Relaxed structures from a DFT study of interstitial N near the interface of SiO2 on Si3N4

They can include metastable forms and reference structures, such as a clean host or a free molecule. Learned potentials proposed many of the starting structures, and made any amorphous part.

A periodic cell (H11N82O75Si97, charge -3), relaxed in r2SCAN:
265
Lattice="11.3 0 0 0 11.3 0 0.0291 0.0511 25.4063" pbc="T T T"
O 6.334 10.118 0.136
O 9.011 5.884 0.301
N 1.844 6.473 0.331
Si 6.906 8.598 0.263
Si 3.234 9.72 0.314
O 10.546 10.561 0.325
N 10.748 7.822 0.35
Si 9.643 2.235 0.676
O 5.01 5.914 0.791
N 4.207 8.357 0.819
O 11.102 2.93 0.876
N 1.683 9.264 0.863
Si 1.171 2.003 1.035
Si 6.143 4.791 1.093
N 3.809 11.137 1.07
N 8.328 3.094 1.283
Si 3.5 3.816 1.307
Si 10.036 6.582 1.347
Si 5.541 10.902 1.275
N 6.299 1.035 1.584
O 2.59 2.513 1.614
N 5.11 3.497 1.701
N 9.281 0.85 1.804
N 6.659 7.942 1.841
N 11.236 5.468 1.925
Si 10.641 11.11 1.892
Si 1.548 6.121 1.956
Si 7.801 1.59 2.072
N 0.695 0.88 2.187
N 2.738 4.944 2.311
N 7.117 5.265 2.438
Si 5.07 8.404 2.389
Si 1.333 9.169 2.574
Si 5.546 2.146 2.707
Si 8.067 3.885 2.815
N 9.173 7.061 2.77
N 10.998 9.722 2.807
N 5.241 10.051 2.786
Si 3.787 11.015 2.879
Si 7.446 6.906 2.992
N 1.514 7.524 3.058
N 7.098 2.531 3.4
Si 11.011 4.583 3.411
H 3.703 6.869 3.544
N 2.423 10.17 3.49
N 4.342 1.26 3.598
N 0.919 3.395 3.684
N 9.529 3.806 3.721
N 4.501 7.468 3.71
H 10.564 9.513 3.699
Si 0.746 1.675 3.821
Si 2.407 4.237 3.841
H 9.788 1.895 4.148
N 10.505 1.246 4.441
Si 9.759 6.787 4.378
N 11.196 5.92 4.539
N 2.444 5.668 4.706
Si 1.33 6.894 4.727
N 6.952 7.422 4.653
N 2.023 1.143 4.854
N 3.48 3.53 4.958
N 8.519 5.611 5.007
Si 3.573 1.869 5.088
Si 1.949 10.721 5.096
H 7.542 2.429 5.2
Si 5.343 7.228 5.202
N 9.854 8.159 5.346
Si 9.095 4.084 5.465
N 0.401 10.47 5.677
Si 10.339 0.331 5.84
Si 3.34 4.999 5.946
N 8.166 2.735 5.951
N 4.896 5.675 6.009
Si 7.897 6.773 6.041
H 5.624 10.719 6.131
N 1.88 7.68 6.195
N 3.124 10.13 6.202
N 8.996 10.678 6.302
N 4.245 1.522 6.625
N 5.1 8.296 6.559
H 10.337 5.458 6.739
N 9.383 7.342 6.705
N 10.085 4.472 6.761
Si 3.384 8.513 6.791
Si 9.416 9.038 6.878
Si 4.411 11.101 6.853
N 10.811 0.871 7.358
N 2.318 5.147 7.353
Si 5.791 5.248 7.443
N 6.968 6.513 7.434
Si 0.458 10.68 7.404
Si 7.53 2.477 7.543
N 6.106 3.539 7.572
Si 1.848 6.77 7.729
N 7.692 9.19 7.737
N 6.875 0.847 7.845
Si 8.06 10.875 7.763
Si 6.364 8.147 7.873
N 10.878 9.331 7.95
Si 4.721 2.545 8.041
N 1.701 0.236 8.213
N 0.605 3.152 8.236
Si 10.272 3.783 8.283
N 3.197 7.66 8.301
Si 0.559 1.49 8.543
N 8.963 2.686 8.531
N 4.362 10.765 8.54
Si 1.992 4.027 8.614
N 3.306 3.047 8.86
N 4.886 5.499 8.858
N 0.616 6.945 8.931
Si 5.723 0.359 9.157
N 8.909 11.16 9.241
Si 0.326 8.623 9.295
Si 4.308 6.988 9.442
Si 2.751 10.928 9.431
N 5.624 8.116 9.48
N 5.25 1.895 9.601
H 5.223 4.912 9.612
N 10.233 4.857 9.614
Si 9.43 1.469 9.684
N 1.782 9.515 9.886
N 11.099 1.364 10.089
N 1.725 4.826 10.131
H 9.426 4.771 10.213
Si 0.266 5.743 10.186
N 6.445 10.644 10.299
Si 3.709 2.203 10.386
N 2.908 0.77 10.639
Si 8.021 11.18 10.693
Si 5.821 9.147 10.839
N 10.916 8.715 10.855
N 8.324 1.584 10.992
N 3.846 6.489 11.031
H 8.797 7.09 10.997
Si 2.921 4.993 11.328
Si 1.147 9.332 11.477
Si 0.636 1.29 11.695
N 3.713 3.476 11.665
Si 9.98 7.583 11.718
N 11.157 6.274 11.813
N 4.416 9.17 11.911
O 6.963 8.736 11.961
Si 3.71 7.64 12.299
N 0.818 10.742 12.31
N 8.569 10.79 12.295
N 2.008 8.052 12.434
Si 8.843 1.222 12.571
N 10.421 1.692 12.755
O 2.212 5.427 12.75
Si 1.132 6.635 12.911
O 5.606 4.685 12.983
Si 7.313 9.955 13.016
N 5.956 11.059 13.076
Si 4.436 3.543 13.256
N 9.586 8.197 13.283
Si 4.478 10.24 13.312
H 10.099 9.064 13.436
O 3.163 11.116 13.613
O 7.785 1.702 13.736
O 5.172 2.197 13.71
N 4.628 7.025 13.75
Si 1.562 10.831 13.803
Si 5.987 5.949 13.911
O 7.442 6.737 13.89
Si 6.307 1.131 14.023
Si 0.045 1.994 14.097
O 1.046 3.26 14.304
O 0.767 6.885 14.497
Si 8.388 7.958 14.475
O 3.515 3.843 14.624
O 0.823 0.66 14.685
N 7.491 9.425 14.661
O 1.372 9.497 14.726
N 4.76 9.517 14.909
Si 4.439 7.892 15.225
O 10.249 2.309 15.286
O 6.187 5.179 15.348
Si 2.176 3.374 15.437
Si 1.442 8.057 15.412
O 6.25 0.492 15.539
Si 6.194 10.145 15.634
O 2.958 7.628 15.791
O 9.097 7.765 15.929
O 2.392 1.942 16.256
O 5.523 7.394 16.368
O 1.531 4.423 16.568
Si 6.282 5.998 16.723
Si 10.245 2.038 16.838
O 10.426 5.761 16.841
O 0.771 8.227 16.886
O 8.745 1.569 17.179
Si 9.262 6.811 17.212
Si 1.663 0.917 17.331
O 0.056 0.973 17.324
O 6.12 9.908 17.266
Si 0.178 4.691 17.448
O 7.767 6.167 17.368
O 1.955 10.587 17.459
O 10.599 3.364 17.691
O 5.456 5.127 17.771
Si 1.2 9.264 18.061
O 4.692 2.772 18.357
Si 7.963 1.772 18.552
O 7.271 3.239 18.634
O 9.65 7.536 18.636
Si 5.823 10.746 18.617
O 6.829 0.678 18.713
O 2.256 1.556 18.72
Si 5.793 3.9 18.739
O 11.09 9.729 18.735
O 4.372 0.144 18.783
O 0.54 5.224 18.929
Si 3.815 1.633 19.108
O 2.073 8.415 19.184
Si 9.981 8.857 19.527
O 9.043 1.465 19.71
O 8.565 9.591 19.782
O 6.03 9.831 19.956
O 5.716 4.605 20.192
O 3.825 6.57 20.178
Si 0.725 5.016 20.509
Si 2.504 7.493 20.463
O 3.913 2.132 20.647
O 1.819 3.832 20.687
Si 7.372 9.835 20.866
O 1.332 6.465 20.978
O 10.613 8.738 21.037
Si 4.816 5.622 21.069
Si 8.976 0.97 21.241
O 10.648 4.566 21.301
Si 3.11 3.258 21.477
O 7.672 11.313 21.52
O 10.256 0.054 21.6
O 2.92 8.479 21.696
O 8.967 2.394 22.019
O 3.953 4.564 21.953
O 5.766 6.554 21.961
O 7.281 8.697 22.016
Si 10.858 9.946 22.126
Si 10.044 3.539 22.447
O 1.138 10.256 22.351
O 2.65 2.459 22.777
Si 6.804 7.388 22.875
O 11.292 2.672 22.971
Si 2.218 9.205 22.952
O 8.071 6.434 23.226
O 10.15 9.464 23.487
Si 1.409 2.928 23.671
O 9.315 4.293 23.676
O 1.459 4.609 23.742
O 1.314 8.132 23.764
O 3.706 6.537 23.99
O 3.245 9.822 24.056
Si 8.315 5.333 24.411
N 6.133 7.766 24.401
Si 2.564 5.495 24.57
H 9.526 1.8 24.711
O 1.514 1.849 24.872
O 6.908 4.743 25.004
Si 4.717 7.158 25.143
Si 9.991 9.248 25.085
O 3.384 4.224 25.156
O 8.467 8.865 25.322
Si 1.105 7.977 25.362

A periodic cell (H11N82O75Si97, charge -1), relaxed in r2SCAN:
265
Lattice="11.3 0 0 0 11.3 0 0.0291 0.0511 25.4063" pbc="T T T"
O 6.315 10.113 0.109
Si 6.893 8.595 0.209
O 8.996 5.91 0.346
N 1.783 6.423 0.252
Si 3.239 9.7 0.279
O 10.518 10.57 0.307
N 10.737 7.842 0.389
Si 9.646 2.227 0.683
O 5.015 5.882 0.75
N 4.201 8.323 0.771
N 1.693 9.242 0.827
O 11.115 2.9 0.893
Si 1.177 1.96 1.023
Si 6.154 4.77 1.073
N 3.8 11.105 1.072
Si 3.512 3.766 1.233
N 8.336 3.086 1.309
Si 5.536 10.88 1.267
Si 10.024 6.602 1.39
N 6.297 1.006 1.604
O 2.603 2.467 1.605
N 5.113 3.47 1.682
N 9.277 0.84 1.815
N 6.658 7.924 1.781
Si 1.521 6.069 1.869
Si 10.634 11.094 1.875
N 11.196 5.459 1.964
Si 7.796 1.578 2.08
N 0.693 0.842 2.194
N 2.702 4.892 2.199
Si 5.058 8.365 2.326
N 7.128 5.267 2.427
Si 1.328 9.146 2.531
Si 5.527 2.118 2.714
Si 8.054 3.877 2.827
N 11.006 9.726 2.827
N 5.234 9.997 2.767
Si 7.431 6.92 2.945
N 9.186 7.122 2.872
H 10.29 9.01 2.918
Si 3.781 10.95 2.874
N 1.508 7.482 2.963
N 7.079 2.524 3.406
H 3.688 6.8 3.428
Si 10.987 4.594 3.455
N 2.396 10.124 3.498
N 4.342 1.173 3.612
N 4.442 7.438 3.634
N 0.888 3.383 3.686
Si 2.414 4.164 3.716
Si 0.709 1.659 3.809
N 9.5 3.829 3.779
H 9.753 1.907 4.155
N 10.467 1.25 4.44
Si 9.703 6.735 4.523
N 6.862 7.457 4.549
N 2.487 5.583 4.595
N 11.201 5.981 4.602
Si 1.424 6.848 4.6
N 3.57 3.454 4.753
N 1.969 1.108 4.861
N 8.437 5.601 5.042
Si 3.544 1.815 5.056
Si 5.282 7.216 5.117
Si 1.885 10.682 5.086
H 7.417 2.468 5.201
Si 8.999 4.079 5.508
N 0.327 10.392 5.689
Si 10.289 0.293 5.795
Si 3.481 4.879 5.759
N 9.306 7.789 5.846
N 4.997 5.633 5.886
Si 7.807 6.885 5.899
N 8.037 2.747 5.968
N 1.993 7.65 6.013
N 3.051 10.146 6.248
N 8.923 10.67 6.298
H 5.493 10.705 6.439
N 5.056 8.25 6.543
N 4.111 1.57 6.687
H 10.548 5.311 6.699
N 9.955 4.496 6.818
Si 3.347 8.515 6.757
Si 9.314 9.074 6.929
Si 4.224 11.164 7
N 2.574 4.986 7.176
N 10.74 0.844 7.321
Si 5.801 5.286 7.395
Si 1.958 6.577 7.418
N 7.018 6.571 7.374
Si 0.368 10.634 7.409
Si 7.431 2.496 7.56
N 6.013 3.554 7.648
N 7.694 9.155 7.764
Si 7.971 10.897 7.767
N 6.777 0.867 7.923
Si 6.316 8.136 7.852
N 10.792 9.258 7.987
Si 4.559 2.635 8.11
N 1.623 0.221 8.18
N 0.539 3.195 8.232
N 0.567 6.055 8.173
Si 10.211 3.84 8.345
N 3.055 7.63 8.261
Si 0.527 1.535 8.41
N 8.895 2.692 8.505
Si 1.836 4.255 8.585
N 4.184 10.859 8.719
N 4.911 5.601 8.811
N 3.154 3.18 8.931
Si 5.625 0.415 9.236
N 8.865 11.166 9.213
N 0.205 6.895 9.304
Si 4.224 7.032 9.413
N 5.541 8.19 9.446
Si 0.179 8.58 9.405
Si 2.567 10.972 9.479
Si 9.39 1.475 9.602
H 5.276 5.035 9.568
N 5.021 1.899 9.691
N 10.157 4.621 9.874
N 1.678 9.544 9.929
N 11.077 1.29 9.981
N 1.644 4.819 10.273
N 6.425 10.69 10.314
Si 3.496 2.353 10.42
H 9.276 4.603 10.363
Si 0.118 5.617 10.46
N 2.389 1.009 10.707
Si 8.022 11.197 10.69
Si 5.817 9.173 10.837
N 8.417 1.595 11.003
N 3.827 6.519 11.031
N 10.887 8.723 11.021
H 8.8 7.059 11.138
Si 0.643 0.882 11.385
Si 2.889 5.038 11.392
Si 1.162 9.233 11.534
N 3.659 3.501 11.749
Si 9.97 7.557 11.872
O 6.994 8.765 11.93
N 4.428 9.208 11.93
N 11.097 6.221 12.068
N 8.674 10.768 12.248
Si 3.737 7.656 12.327
N 0.946 10.713 12.328
Si 9.064 1.179 12.508
N 2.018 8.028 12.476
N 10.761 1.611 12.619
O 5.617 4.772 12.944
O 2.256 5.452 12.855
Si 1.147 6.624 13.036
Si 7.404 9.953 13.009
N 6.063 11.092 13.059
Si 4.532 3.569 13.263
Si 4.581 10.28 13.331
N 9.601 8.231 13.403
O 5.42 2.284 13.624
H 10.117 9.092 13.55
O 3.252 11.185 13.576
O 8.041 1.64 13.714
N 4.655 7.081 13.771
Si 1.69 10.788 13.846
Si 6.011 5.994 13.927
O 7.459 6.791 13.937
Si 6.499 1.168 13.983
Si 0.106 1.917 14.144
O 1.221 3.081 14.171
O 3.618 3.775 14.646
O 0.854 6.897 14.618
Si 8.397 7.993 14.574
O 0.877 0.589 14.678
O 1.539 9.467 14.742
N 7.541 9.482 14.672
N 4.824 9.578 14.92
O 10.275 2.271 15.227
O 6.2 5.181 15.336
Si 4.52 7.945 15.26
Si 2.255 3.306 15.412
O 6.365 0.564 15.505
Si 1.55 8.057 15.513
Si 6.261 10.223 15.645
O 3.068 7.658 15.896
O 9.078 7.821 16.032
O 2.438 1.89 16.246
O 5.648 7.428 16.343
O 1.502 4.359 16.453
Si 6.333 5.992 16.723
Si 10.243 2.032 16.816
O 10.487 5.807 16.828
O 0.815 8.26 16.928
O 8.753 1.554 17.152
O 0.086 1.001 17.284
Si 9.294 6.804 17.261
O 6.158 9.97 17.259
Si 1.693 0.923 17.369
Si 0.2 4.685 17.406
O 7.821 6.103 17.368
O 1.969 10.601 17.499
O 10.56 3.392 17.6
O 5.464 5.155 17.759
Si 1.22 9.284 18.124
O 4.696 2.791 18.33
Si 7.977 1.794 18.538
O 7.285 3.262 18.573
Si 5.837 10.777 18.628
O 6.833 0.715 18.723
O 2.269 1.597 18.733
Si 5.804 3.912 18.716
O 9.684 7.506 18.686
O 4.378 0.164 18.759
O 11.093 9.737 18.753
O 0.608 5.143 18.891
Si 3.84 1.655 19.108
O 2.099 8.425 19.212
Si 9.989 8.855 19.549
O 9.059 1.497 19.695
O 8.568 9.588 19.766
O 6.037 9.848 19.949
O 5.729 4.588 20.176
O 3.839 6.548 20.188
Si 0.754 4.981 20.491
Si 2.521 7.472 20.474
O 3.965 2.132 20.645
O 1.858 3.814 20.692
O 1.332 6.445 20.942
Si 7.384 9.842 20.858
Si 4.838 5.6 21.069
O 10.62 8.743 21.05
Si 8.981 0.991 21.23
O 10.673 4.54 21.278
Si 3.144 3.238 21.488
O 7.683 11.323 21.499
O 10.261 0.07 21.585
O 2.926 8.457 21.705
O 5.809 6.527 21.94
O 8.959 2.412 22.015
O 3.988 4.542 21.968
O 7.3 8.695 21.999
Si 10.866 9.968 22.119
O 1.149 10.273 22.328
Si 10.059 3.538 22.444
O 2.663 2.41 22.764
Si 6.832 7.378 22.85
Si 2.214 9.211 22.935
O 11.288 2.632 22.954
O 8.106 6.446 23.24
O 10.158 9.473 23.476
Si 1.411 2.878 23.642
O 9.371 4.314 23.692
O 1.458 4.561 23.694
O 1.286 8.149 23.739
O 3.697 6.511 23.956
O 3.25 9.823 24.031
Si 8.348 5.342 24.422
N 6.129 7.755 24.36
Si 2.56 5.454 24.511
H 9.515 1.806 24.716
O 1.51 1.812 24.861
O 6.945 4.727 25.001
O 3.395 4.18 25.088
Si 4.721 7.127 25.096
Si 9.981 9.252 25.063
Si 1.089 7.965 25.33
O 8.458 8.867 25.294

A periodic cell (H11N82O75Si97, charge +1), relaxed in r2SCAN:
265
Lattice="11.3 0 0 0 11.3 0 0.0291 0.0511 25.4063" pbc="T T T"
O 6.27 10.139 0.094
Si 6.836 8.617 0.189
O 8.966 5.866 0.318
N 1.762 6.458 0.312
Si 3.18 9.728 0.276
O 10.471 10.571 0.319
N 10.689 7.851 0.396
Si 9.604 2.229 0.669
O 4.965 5.907 0.746
N 4.148 8.356 0.768
O 11.051 2.929 0.929
N 1.642 9.257 0.852
Si 1.123 2 1.037
Si 6.085 4.77 1.026
N 3.746 11.143 1.063
Si 5.483 10.904 1.242
N 8.271 3.07 1.264
Si 3.442 3.818 1.303
Si 9.972 6.588 1.347
N 6.239 1.026 1.597
O 2.518 2.531 1.666
N 5.051 3.492 1.693
N 9.241 0.852 1.84
N 6.579 7.951 1.772
Si 1.493 6.116 1.929
Si 10.595 11.107 1.873
N 11.171 5.495 1.97
Si 7.747 1.574 2.062
N 0.648 0.87 2.213
N 2.691 4.961 2.32
Si 4.987 8.405 2.321
N 7.067 5.249 2.378
Si 1.277 9.169 2.542
Si 5.49 2.147 2.7
Si 8.002 3.872 2.767
N 9.085 7.068 2.82
N 5.185 10.04 2.762
Si 7.328 6.891 2.866
H 10.252 9.027 2.904
N 10.96 9.754 2.855
Si 3.744 11.01 2.851
N 1.441 7.523 3.057
N 7.045 2.533 3.398
Si 10.943 4.602 3.417
H 3.47 6.993 3.399
N 2.376 10.153 3.482
N 4.282 1.251 3.62
N 4.322 7.478 3.623
N 0.848 3.426 3.726
N 9.458 3.834 3.708
Si 0.687 1.7 3.81
Si 2.351 4.242 3.827
H 9.681 1.754 4.054
Si 9.576 6.693 4.439
N 10.468 1.3 4.488
N 6.718 7.291 4.496
N 11.09 6.005 4.614
N 2.35 5.651 4.744
Si 1.277 6.903 4.706
N 1.935 1.126 4.889
N 3.4 3.513 4.967
Si 1.877 10.701 5.03
Si 3.507 1.855 5.091
N 8.419 5.52 5.116
Si 5.139 7.166 5.089
H 7.389 2.449 5.21
Si 9.027 3.987 5.435
N 9.078 7.856 5.607
N 0.317 10.377 5.661
Si 10.296 0.314 5.807
Si 7.678 6.8 5.83
N 8.046 2.701 5.96
Si 3.259 4.955 5.952
N 4.808 5.648 6.011
N 1.779 7.683 6.215
N 8.828 10.836 6.208
H 10.842 4.979 6.342
N 2.968 10.166 6.296
H 5.473 10.681 6.377
N 4.965 8.267 6.468
N 10.182 4.266 6.635
Si 8.916 9.171 6.569
N 4.147 1.555 6.69
Si 3.282 8.518 6.768
Si 4.238 11.155 6.989
N 10.833 0.796 7.339
N 6.938 6.604 7.344
Si 0.617 10.742 7.299
N 2.256 5.137 7.388
Si 5.749 5.292 7.422
N 7.47 9.29 7.547
Si 7.466 2.522 7.555
N 6.059 3.574 7.659
Si 1.827 6.755 7.74
Si 7.933 10.968 7.744
Si 6.205 8.171 7.782
N 10.098 8.784 7.847
N 6.777 0.927 7.933
Si 4.679 2.561 8.103
N 11.192 9.321 8.126
Si 10.266 3.789 8.24
N 1.731 0.275 8.259
N 0.587 3.143 8.311
N 3.137 7.703 8.307
Si 0.554 1.49 8.503
N 8.954 2.688 8.493
Si 1.961 4.047 8.674
N 4.258 10.868 8.714
N 4.872 5.571 8.846
N 3.283 3.096 8.916
N 0.685 6.924 9.04
N 8.89 11.144 9.163
Si 5.687 0.405 9.261
N 5.581 8.182 9.437
Si 4.27 7.041 9.453
Si 0.619 8.544 9.535
Si 2.698 11.017 9.544
Si 9.414 1.456 9.609
N 10.24 4.85 9.59
H 5.247 5.01 9.604
N 5.122 1.887 9.741
N 11.093 1.235 10.029
H 9.323 5.073 9.954
N 1.944 9.554 10.062
N 1.71 4.773 10.227
Si 0.262 5.694 10.267
N 6.49 10.652 10.291
Si 3.606 2.337 10.469
N 2.455 1.039 10.749
Si 8.077 11.156 10.683
Si 5.868 9.152 10.843
N 8.446 1.559 10.991
N 3.845 6.521 11.047
H 8.913 7.177 10.986
N 11.079 8.734 10.99
Si 2.943 5.028 11.397
Si 0.676 0.898 11.452
Si 1.31 9.28 11.647
N 3.718 3.508 11.752
Si 10.062 7.599 11.798
N 11.207 6.268 11.878
O 7.058 8.744 11.911
N 4.489 9.195 11.939
N 8.733 10.741 12.234
Si 3.817 7.645 12.364
N 1.001 10.747 12.386
Si 9.1 1.163 12.51
N 2.105 8.027 12.53
N 10.793 1.623 12.639
O 2.258 5.421 12.829
O 5.671 4.748 12.943
Si 1.184 6.62 13.003
Si 7.452 9.931 13.008
N 6.114 11.073 13.042
Si 4.585 3.559 13.295
N 9.67 8.201 13.346
Si 4.634 10.264 13.352
O 5.453 2.253 13.62
H 10.218 9.03 13.559
O 3.301 11.168 13.608
O 8.079 1.622 13.703
N 4.72 7.051 13.769
Si 6.083 5.969 13.925
O 7.528 6.759 13.88
Si 1.738 10.81 13.922
Si 6.539 1.144 13.987
Si 0.131 1.938 14.18
O 1.269 3.077 14.175
Si 8.461 7.952 14.537
O 0.834 6.893 14.567
O 0.892 0.603 14.714
O 3.655 3.766 14.652
N 7.596 9.441 14.654
O 1.536 9.46 14.751
N 4.877 9.544 14.917
O 10.296 2.305 15.242
O 6.269 5.168 15.331
Si 4.553 7.913 15.264
Si 2.292 3.296 15.437
O 6.418 0.522 15.494
Si 1.553 8.031 15.501
Si 6.315 10.181 15.656
O 3.077 7.619 15.831
O 9.146 7.771 15.982
O 2.461 1.877 16.26
O 5.671 7.399 16.343
O 1.539 4.356 16.46
Si 6.368 5.968 16.731
Si 10.257 2.038 16.836
O 10.523 5.782 16.82
O 0.837 8.23 16.921
O 8.757 1.579 17.138
Si 9.332 6.783 17.25
O 0.091 0.987 17.275
O 6.179 9.94 17.259
Si 1.698 0.909 17.385
Si 0.237 4.676 17.424
O 7.854 6.099 17.361
O 1.969 10.584 17.489
O 10.606 3.381 17.633
O 5.481 5.127 17.742
Si 1.218 9.269 18.122
O 4.685 2.784 18.355
Si 7.975 1.787 18.529
O 7.282 3.251 18.588
Si 5.836 10.766 18.622
O 4.378 0.156 18.749
O 6.837 0.7 18.689
O 2.263 1.579 18.749
Si 5.801 3.9 18.73
O 9.704 7.499 18.666
O 11.087 9.725 18.736
O 0.642 5.156 18.898
Si 3.835 1.64 19.129
O 2.087 8.416 19.218
Si 9.984 8.847 19.54
O 9.063 1.474 19.675
O 8.556 9.565 19.756
O 6.026 9.835 19.939
O 5.721 4.597 20.177
O 3.815 6.54 20.186
Si 0.749 4.98 20.502
Si 2.502 7.465 20.483
O 3.943 2.11 20.671
O 1.839 3.802 20.717
Si 7.372 9.834 20.846
O 1.316 6.443 20.967
O 10.606 8.737 21.046
Si 4.816 5.596 21.067
Si 8.966 0.982 21.212
O 10.653 4.54 21.265
Si 3.132 3.231 21.505
O 7.666 11.318 21.479
O 10.241 0.065 21.586
O 2.903 8.45 21.719
O 5.769 6.536 21.945
O 8.938 2.405 21.991
O 3.978 4.536 21.974
O 7.278 8.702 22.002
Si 10.835 9.961 22.114
O 1.114 10.266 22.34
Si 10.03 3.534 22.418
O 2.649 2.437 22.805
Si 6.794 7.389 22.839
Si 2.18 9.207 22.935
O 11.26 2.644 22.96
O 8.065 6.458 23.241
O 10.117 9.471 23.476
Si 1.377 2.905 23.649
O 9.316 4.297 23.665
O 1.407 4.59 23.721
O 1.258 8.146 23.76
O 3.636 6.528 23.966
O 3.197 9.841 24.039
Si 8.298 5.325 24.385
N 6.079 7.771 24.352
Si 2.5 5.484 24.539
H 9.518 1.772 24.712
O 1.465 1.852 24.887
O 6.884 4.726 24.97
Si 4.668 7.152 25.087
Si 9.93 9.259 25.057
O 3.311 4.221 25.163
Si 1.045 7.978 25.345
O 8.412 8.87 25.323
